Simulation summary

Crystal	Case	Theory	Remark	Result
parallel bilayer of CdI2-type ZnCl2 on GaS in AbbA BcA stacking	stacking listed bottom to top, anions in uppercase, layers strained to a common in-plane lattice constant	r2SCAN+rVV10	not checked against measurements	valence band maximum relative to the vacuum above (at 0.27 of the way from Γ to K) -6.415 eV; share of the valence band maximum on layer 1 from the bottom 97 %; share of the valence band maximum on layer 2 from the bottom 3 %; conduction band minimum relative to the vacuum above (at M) -3.636 eV; share of the conduction band minimum on layer 1 from the bottom 96 %; share of the conduction band minimum on layer 2 from the bottom 4 %
AcBbA BcCaB configuration of double-layer In2S3 (α-In2Se3 structure type, inner cations tetrahedral, outer cations octahedral)	P = 2 GPa along the layer normal, ABC notation starting at the bottom, uppercase for anion sites	rev-vdW-DF2	not checked against measurements; a layer's own planes slip at some shifts, so it may keep its form only by symmetry	valence band maximum relative to the vacuum above -7.204 eV; conduction band minimum relative to the vacuum above -6.296 eV
an α-In2Se3-type monolayer of Ga2O3	relaxed from a polar start, fourfold metal below and sixfold above	HSE06 on r2SCAN+rVV10 geometries	not checked against measurements	valence band maximum relative to the vacuum above (at K) -9.841 eV; conduction band minimum relative to the vacuum above (at Γ) -6.861 eV
AbbA BaaB-stacked GaSe-type In2SeTe bilayer, upper layer Se-In-In-Te and lower layer Te-In-In-Se from the bottom	stacking notation starts at the bottom, capitals mark anions	optB86b-vdW	not checked against measurements	valence band maximum relative to the vacuum above -5.388 eV; conduction band minimum relative to the vacuum above -4.516 eV
bilayer of GaSe-type GaInS2 (S-Ga-In-S from the bottom) in AbbA CbbC stacking	stacking notation starts at the bottom, capitals mark anions	rev-vdW-DF2	not checked against measurements	valence band maximum relative to the vacuum above -6.534 eV; conduction band minimum relative to the vacuum above -5.218 eV
bilayer of GaSe-type GaInSe2 (Se-Ga-In-Se from the bottom) in AbbA CbbC stacking	stacking notation starts at the bottom, capitals mark anions	optB86b-vdW	not checked against measurements	valence band maximum relative to the vacuum above -5.921 eV; conduction band minimum relative to the vacuum above -4.942 eV
bilayer of GaSe-type GaInS2 (S-Ga-In-S from the bottom) on PtSe2 in AbC BaaB stacking	stacking listed bottom to top, anions in uppercase, layers strained to a common in-plane lattice constant	LDA	not checked against measurements	valence band maximum relative to the vacuum above -5.991 eV; conduction band minimum relative to the vacuum above -4.811 eV
HfSSe stacked AbC BaC on a HfS2 layer, its S side down and Se side up (S-Hf-Se)	stacking listed bottom to top, anions in uppercase, layers strained to a common in-plane lattice constant	rev-vdW-DF2 with spin-orbit coupling	not checked against measurements	valence band maximum relative to the vacuum above (at Γ) -5.693 eV; share of the valence band maximum on layer 1 from the bottom 0.00 %; share of the valence band maximum on layer 2 from the bottom 100 %; conduction band minimum relative to the vacuum above (at M) -5.339 eV; share of the conduction band minimum on layer 1 from the bottom 97 %; share of the conduction band minimum on layer 2 from the bottom 3 %